Computed values

Q: What does r²SCAN+D3(BJ) give for a neutral copper monovacancy (V(Cu)) (site 1 of 6) in trigonal Ag2Cu3In (P3m1, trigonal) (48-atom cell, from the pure elements) (remark: doubtful)?
A: The E_f is 0.55 eV.

Task: estimate the BEEF-vdW result for a neutral La-on-Sr antisite in Sr3LaFe4O12 (Im-3m) (40-atom cell, from the pure elements) (remark: doubtful: it includes the strain energy of another functional's geometry).
Answer: E_f -2.20 eV

Task: estimate the r²SCAN+SOC result for Sb substituting for Cu in L12 AuCu3 (Pm-3m) (1 in 24).
Answer: density of states within about 0.4 eV of the Fermi energy 0.281 states/eV per atom

Q: What does vdW-DF2 give for tetragonal manganese(II) dicyanamide (P4_2/mnm, tetragonal) (remark: not the ground state)?
A: The calculated max. energy gap near EF is 1.381 eV and the calculated HOMO-LUMO energy gap ΔEHL is 1.381 eV.